First-principles data

Calculations on gaseous CH3CH(CH3)NC(CH3)NC(CH3)CH3 (10 Pa in 100 Pa of N2) with unimolecular rate theory on CCSD(T)//PBE0-D3(BJ) (remark: the same calculation in ωB97M-V missed its lab check on main-group rates; faster routes may be missing) yield a log10 of an upper bound on the total one-step unimolecular decomposition rate in s⁻¹ (100 °C) of -24.4, a log10 of an upper bound on the total one-step unimolecular decomposition rate in s⁻¹ (200 °C) of -14.9, a log10 of an upper bound on the total one-step unimolecular decomposition rate in s⁻¹ (300 °C) of -8.6, a log10 of an upper bound on the total one-step unimolecular decomposition rate in s⁻¹ (400 °C) of -4.3 and a temperature at which an upper bound on the total one-step unimolecular decomposition rate reaches 0.01 s⁻¹ of 465 °C.

With r2SCAN+rVV10, we obtain for a 3-atom Ir cluster on α-cristobalite SiO2(101) with 4.9 NH2 per nm² (lowest form found, unreacted with the surface) (remark: this method missed its lab check; may include a change of the surface itself; rests on an intact structure that is metastable against reacting with the surface; the surface is metastable, as it has a lower form) an energy to detach one atom as an isolated adatom of 1.97 eV.